- In2PAs (I-42d, No. 122): PET-MAD-S 1.6 (machine-learned potential) lowest optical phonon at the zone centre (negative if imaginary) 60.43 cm⁻¹
- Al4Se3S (P3m1): PET-MAD-S 1.6+D3(BJ) (machine-learned potential) volume 24.1 Å³ per atom